Simulation summary

| Formula | Symmetry | System | Functional | Remark | Ionization potential [eV] | lab value |
|---|---|---|---|---|---|---|
| ordered Ba0.8Ca0.2Te | R-3m | (11-20) facet, 9.6 Å film | GGA-PBEsol | - | 4.11 | - |
| lanthanum iron fluoride LaFeF6 | Fm-3m | (001) facet, 4.3 Å film | r2SCAN meta-GGA | - | 6.63 | - |
| In2GaP2As | Cm | (010) facet, 8.2 Å film | r2SCAN meta-GGA | - | 5.35 | - |
| cadmium tin tungsten oxide CdSnWO6 | P4_2nm | (100) facet, 7.3 Å film | GGA-PBEsol | - | 7.45 | - |
| Ag2InBS4 | I-4 | (100) surface, 5.5 Å film | GGA-PBEsol | - | 5.38 | - |
| Cs2HgClBr3 | Immm | (100) facet, 8.2 Å film | GGA-PBEsol | - | 5.21 | - |
| zinc telluride | R-3m | two-dimensional (2D) nanosheet, 3 layers | mTASK | - | 5.25 | ZnTe (phase not stated): ionisation energy 5.76 eV (photothreshold) |
| ZrPtSSe3 | - | Sn substituting for Zr in a sheet, 1 in 6 | HSE06 hybrid DFT | doubtful | 6.05 | - |